With TASK, we obtain for V_Ge near the interface of HfO₂-capped SiO₂ on Si₀.₇₅Ge₀.₂₅(001) strained to Si (IF 4, lower (001) Si₀.₇₅Ge₀.₂₅ face against SiO₂, depth 4.5 Å in Si₀.₇₅Ge₀.₂₅, NN: 1 Ge, 3 Si) (remark: one site in one model; shallow levels aren't counted; a nearby site is lower; a lower state of another sort isn't counted) a stable charge state at the VBM of Si₀.₇₅Ge₀.₂₅ of 0.00 e and a most stable defect charge when the Fermi energy is at the bottom of the Si₀.₇₅Ge₀.₂₅ conduction band of -2 e.